Computed values

r²SCAN run on (201)-oriented orthorhombic Ti₄MnInGaAl surface (Pmmm) finished: work function = 4.36 eV